- hydroxylated m-HfO2(-111) slab with 2.3 singly coordinated and 2.3 bridge-bonded OH groups per nm² of surface, surface O atom (bonded to 2 Hf, and to Si of the adsorbate; 0.6 Å below the adsorbate-free surface's top heavy atom) beside intact adsorbed (3-aminopropyl)triethoxysilane, adsorbate coverage of 0.76 per nm²: r2SCAN on r2SCAN+rVV10 geometries (remark: partly dissociated, with a bond stretched by over 18%; a bond of the surface opens) Q_Bader of O (ground state) -1.47 e, final-state partial charge on O from Bader analysis, including the charge of the core hole -0.87 e
- amorphous SiO2 with 4.1 Si-CH3 groups/nm², O atom (in a molecule with no bond to the surface; bonded to C) of intact adsorbed CF3COOH, adsorbate coverage of 0.69 per nm²: r2SCAN on r2SCAN+rVV10 geometries (remark: one small patch, and a learned potential made the glass) Q_Bader of O (ground state) -1.16 e, final-state partial charge on O from Bader analysis, including the charge of the core hole -0.65 e, core-hole-induced increase in the adsorbate's Bader electron count (overestimates CT) 0.07
- α-Al2O3, gold substituting for aluminum (AuAl), charge -2, atom: O with 3 Al at 1.78 to 1.86 Å, 1 Au at 2.09 Å and 1 O at 2.30 Å, 2.1 Å from the defect: r²SCAN QTAIM atomic charge of O in the ground state -1.54 e, Bader charge difference Δq of O (defective minus pristine crystal) 0.13 e
- clean a-InGaZnO4 slab, O atom (bonded to C, and to Zn of the surface) of intact adsorbed HCOOH, adsorbate coverage of 0.86 per nm²: r2SCAN on r2SCAN+rVV10 geometries (remark: one small patch, and a learned potential made the glass; at best metastable, as a reacted form is lower) Q_Bader of O (ground state) -1.22 e
- monoclinic ZrO2, cadmium substituting for zirconium (CdZr), charge 0, atom: O with 1 O at 1.48 Å and 3 Zr at 2.23 to 2.29 Å, 4.5 Å from the defect: r²SCAN QTAIM atomic charge of O in the ground state -0.75 e, Bader charge difference Δq of O (defective minus pristine crystal) 0.55 e